Calculated properties

r2SCAN gives InGa in Pmmn an In 5s orbital occupancy per atom of 1.3, an indium 5s band centre (filled states only, Fermi level at zero) of -4.40 eV, an In 5p orbital occupancy per atom of 1.6, an indium 5p band centre (filled states only, Fermi level at zero) of -3.83 eV, a Ga 4s orbital occupancy per atom of 1.3 and a gallium 4s band centre (filled states only, Fermi level at zero) of -5.23 eV. HSE06 predicts that La4N2SeTe2 in C2/m has a calculated band gap of 1.34 eV. r2SCAN predicts that Na2CuMgF6 (sodium copper magnesium fluoride) in P2_1/c has an effective electron mass in the b direction of 7.2 m_0, an electron effective mass me* at 7° from c of 7.6 m_0 and an electron eff. mass (7° off the (100) normal) of 12 m_0. r2SCAN gives HfCo12B6 in R-3m a resistivity × MFP, worst axis of 16.2 ×10⁻¹⁶ Ω m² and a transport spin polarization Pt of 45 %. r2SCAN gives the Rb-Au-Pb compound RbAu2Pb2 in C2/m a mean Bader charge on rubidium atoms of 0.77 e, a mean Bader charge on gold atoms of -0.65 e and a mean Bader charge on lead atoms of 0.26 e. r2SCAN predicts that LaIr3 in R-3m has an absorptive part ε2 of the interband dielectric function averaged from 800 to 2500 nm of 55. r2SCAN+rVV10 predicts that C13H12ClNO2 in P-1 has a C 2p orbital occupancy per atom of 2.7, a VBM-referenced center of mass of the occupied C 2p partial DOS of -4.79 eV, a H 1s orbital occupancy per atom of 0.7, a VBM-referenced center of mass of the occupied H 1s partial DOS of -5.05 eV, an O 2p orbital occupancy per atom of 4.5 and a VBM-referenced center of mass of the occupied O 2p partial DOS of -3.95 eV. r2SCAN+rVV10 gives C28H34N8O4Se2 in P-1 a cell volume per atom of 8.9 Å³/atom.